Computed values

Crystal	Symmetry	Functional	Volume [Å³/atom]
HfBiYO₅	No. 33	r²SCAN+rVV10	13.9
NiCs₂O₃	No. 64	r2SCAN	21.7
Ta₃N₂	No. 193	r2SCAN	12.3
MoSbO₅	No. 2	r²SCAN+rVV10	12.5